Simulation summary

* (112̄0) hexagonal nickel sulphide surface, thickness t = 6.8 Å: PBEsol average nearest-neighbour interatomic distance 2.203 Å, distance between the top and bottom atomic planes of the slab 6.425 Å, minimum distance between any two atoms 2.202 Å
* (112̄0) Pb₄SnS₅ surface [R3̄m], thickness t = 4.2 Å: PBE average nearest-neighbour interatomic distance 2.702 Å, distance between the top and bottom atomic planes of the slab 2.062 Å, minimum distance between any two atoms 2.624 Å
* CdMnTe2 [R3m], (11-20) surface, 9.2 Å film: PBE (remark: not the ground state) average nearest-neighbour interatomic distance 2.731 Å, distance between the top and bottom atomic planes of the slab 7.501 Å, minimum distance between any two atoms 2.682 Å
* Fe2Si [P-3m1], (10-10) surface, 6.8 Å film: PBE average nearest-neighbour interatomic distance 2.368 Å, distance between the top and bottom atomic planes of the slab 5.639 Å, minimum distance between any two atoms 2.335 Å
* (101̄0) Ta₂V₃Si surface [P6₃/mmc], thickness t = 8.6 Å: PBE average nearest-neighbour interatomic distance 2.539 Å, distance between the top and bottom atomic planes of the slab 7.342 Å, minimum distance between any two atoms 2.139 Å
* MoAl5 [P6322], (10-10) surface, 4.2 Å film: r2SCAN average nearest-neighbour interatomic distance 2.623 Å, distance between the top and bottom atomic planes of the slab 2.943 Å, minimum distance between any two atoms 2.592 Å
* GaTaC2 [R3m], (11-20) surface, 6.9 Å film: PBE average nearest-neighbour interatomic distance 1.997 Å, distance between the top and bottom atomic planes of the slab 5.324 Å, minimum distance between any two atoms 1.941 Å
* (010) RhWO₂S₂ surface [Cmmm], thickness t = 8.0 Å: PBEsol average nearest-neighbour interatomic distance 2.102 Å, distance between the top and bottom atomic planes of the slab 7.534 Å, minimum distance between any two atoms 2.034 Å
* (001) OsGa₃ surface [P4₂/mnm], thickness t = 13.5 Å: PBEsol average nearest-neighbour interatomic distance 2.461 Å, distance between the top and bottom atomic planes of the slab 13.04 Å, minimum distance between any two atoms 2.428 Å
* (010) PdNiSi₂ surface [Pmc2₁], thickness t = 11.7 Å: PBEsol average nearest-neighbour interatomic distance 2.325 Å, distance between the top and bottom atomic planes of the slab 10.50 Å, minimum distance between any two atoms 2.283 Å
* (112̄0) ordered In₀.₅Ga₀.₅P₀.₅Sb₀.₅ surface [P3m1], thickness t = 4.3 Å: PBE average nearest-neighbour interatomic distance 2.462 Å, distance between the top and bottom atomic planes of the slab 3.251 Å, minimum distance between any two atoms 2.324 Å
* Sc3Ga2N5 [C2/m], (100) surface, 13.5 Å film: PBEsol average nearest-neighbour interatomic distance 2.066 Å, distance between the top and bottom atomic planes of the slab 12.41 Å, minimum distance between any two atoms 1.885 Å
* wurtzite GaSb [P63mc], (10-10) surface, 7.5 Å film: PBEsol average nearest-neighbour interatomic distance 2.610 Å, distance between the top and bottom atomic planes of the slab 5.582 Å, minimum distance between any two atoms 2.577 Å
* (112̄0) TaWN₂ surface [P6̄m2], thickness t = 4.3 Å: PBEsol average nearest-neighbour interatomic distance 2.090 Å, distance between the top and bottom atomic planes of the slab 2.758 Å, minimum distance between any two atoms 2.043 Å
* (111) face-centered cubic aluminium surface, thickness t = 16.3 Å: PBE average nearest-neighbour interatomic distance 2.858 Å, distance between the top and bottom atomic planes of the slab 14.15 Å, minimum distance between any two atoms 2.858 Å
* (112̄0) WMo₂ surface [P3̄m1], thickness t = 6.7 Å: PBE average nearest-neighbour interatomic distance 2.676 Å, distance between the top and bottom atomic planes of the slab 4.330 Å, minimum distance between any two atoms 2.671 Å
* (112̄0) LiAgCl₂ surface [R3m], thickness t = 8.0 Å: PBEsol average nearest-neighbour interatomic distance 2.361 Å, distance between the top and bottom atomic planes of the slab 6.692 Å, minimum distance between any two atoms 2.288 Å
* BiSb₃Se₄Te₂ [Pm], 2D sheet, number of layers: 1: PBE+D3(BJ) average nearest-neighbour interatomic distance 2.843 Å, thickness between the outermost atoms 7.242 Å, cell parameter a 4.101 Å, cell parameter along the b axis 7.116 Å
* (010) ScCu₂InO₄ surface [C2/m], thickness t = 4.9 Å: PBEsol average nearest-neighbour interatomic distance 1.873 Å, distance between the top and bottom atomic planes of the slab 3.135 Å, minimum distance between any two atoms 1.786 Å
* (001) scheelite hafnium germanate surface, thickness t = 5.3 Å: PBE average nearest-neighbour interatomic distance 1.847 Å, distance between the top and bottom atomic planes of the slab 4.391 Å, minimum distance between any two atoms 1.801 Å
* (001) palladium diselenide surface [Pa3̄], thickness t = 9.4 Å: r2SCAN average nearest-neighbour interatomic distance 2.451 Å, distance between the top and bottom atomic planes of the slab 7.886 Å, minimum distance between any two atoms 2.372 Å
* (100) YPd₂Sb₂ surface [P4/nmm], thickness t = 4.5 Å: PBE average nearest-neighbour interatomic distance 2.713 Å, distance between the top and bottom atomic planes of the slab 3.227 Å, minimum distance between any two atoms 2.672 Å
* Co [Fm-3m], (110) surface, 6.2 Å film: PBE average nearest-neighbour interatomic distance 2.384 Å, distance between the top and bottom atomic planes of the slab 4.731 Å, minimum distance between any two atoms 2.366 Å
* (112̄0) Sc₂In surface [P6₃/mmc], thickness t = 5.1 Å: PBE average nearest-neighbour interatomic distance 3.029 Å, distance between the top and bottom atomic planes of the slab 3.084 Å, minimum distance between any two atoms 2.997 Å
* (100) δ-NbNi₃ surface, thickness t = 6.3 Å: PBEsol average nearest-neighbour interatomic distance 2.481 Å, distance between the top and bottom atomic planes of the slab 4.155 Å, minimum distance between any two atoms 2.419 Å
* (112̄0) WC-type niobium(III) nitride surface [P6̄m2], thickness t = 7.3 Å: PBEsol average nearest-neighbour interatomic distance 2.131 Å, distance between the top and bottom atomic planes of the slab 5.682 Å, minimum distance between any two atoms 2.043 Å
* (100) ordered Mo₀.₅W₀.₅Si₂ surface [P4/nmm], thickness t = 8.1 Å: PBE average nearest-neighbour interatomic distance 2.562 Å, distance between the top and bottom atomic planes of the slab 6.380 Å, minimum distance between any two atoms 2.522 Å
* (112̄0) ordered Ga₀.₇₅Al₀.₂₅P₀.₇₅As₀.₂₅ surface [R3m], thickness t = 3.9 Å: PBEsol average nearest-neighbour interatomic distance 2.304 Å, distance between the top and bottom atomic planes of the slab 2.660 Å, minimum distance between any two atoms 2.281 Å
* (101̄0) Pd₅Ni surface [P3̄m1], thickness t = 7.2 Å: PBE average nearest-neighbour interatomic distance 2.628 Å, distance between the top and bottom atomic planes of the slab 6.306 Å, minimum distance between any two atoms 2.479 Å
* TiNiSi₂, slab cut parallel to the (100) plane, ≈8-Å-thick layer with the outermost Ti substituted by Nb, indices in the ordered crystal's lattice basis: PBEsol average nearest-neighbour interatomic distance 2.381 Å, thickness between the outermost atoms 6.042 Å, substituent–host NN distance in the slab 2.481 Å
* paraguanajuatite (dibismuth triselenide), 2D sheet, 2 layers thick: r2SCAN+D3(BJ) average nearest-neighbour interatomic distance 2.895 Å, thickness between the outermost atoms 16.78 Å, avg. interlayer spacing 9.795 Å
* (112̄0) ordered In₀.₅Ga₀.₅N surface [P3m1], thickness t = 8.3 Å: LDA average nearest-neighbour interatomic distance 1.938 Å, distance between the top and bottom atomic planes of the slab 6.959 Å, minimum distance between any two atoms 1.830 Å